formula  symmetry  system  method  theoretical electronic band gap [eV]  measured
spinel MgO4Rh2  Fd-3m, cubic  -  HSE06  3.2  -
alpha-PbO2-type germanium(IV) oxide  Pbcn, orthorhombic  (0 0 1) face, t_film = 9.6 Å  HSE06@PBE  4.2  bulk GeO2 (rutile, P42/mnm): band gap = 4.68 eV